DFT results

Compound; Space group; Case; Functional; Result
ZrHf2S2Se4; #5; -; r2SCAN+rVV10; lowest optical phonon at the zone centre (negative if imaginary) 57.42 cm⁻¹
Hf3ZrC; #221; -; DFT-LDA; lowest optical phonon at the zone centre (negative if imaginary) 89.86 cm⁻¹
HgZn4SSe4; #160; (10-10) in-plane biaxial strain of -0.5%; GGA-PBEsol; lowest optical phonon at the zone centre (negative if imaginary) 21.23 cm⁻¹
silver zinc tin sulfide (Ag2ZnSnS4); #121; -; PET-OMAD-S+D3(BJ) (machine-learned potential); lowest optical phonon at the zone centre (negative if imaginary) 44.41 cm⁻¹
Rh7In; #225; -; HSE06 hybrid DFT; lowest optical phonon at the zone centre (negative if imaginary) 100.8 cm⁻¹
Mg3Zn2Se5; #119; -; r2SCAN+D3(BJ); "lowest optical phonon at the zone centre (negative if imaginary) 50.18 cm⁻¹; mean electronic relative permittivity 4.994; long-wavelength refractive index (mean over directions) 2.235; birefringence (extraordinary less ordinary index) -0.041"
WNi; #123; -; GGA-PBEsol; lowest optical phonon at the zone centre (negative if imaginary) 174.6 cm⁻¹
CsLiCdO2; #156; -; GGA-PBEsol; lowest optical phonon at the zone centre (negative if imaginary) 54.18 cm⁻¹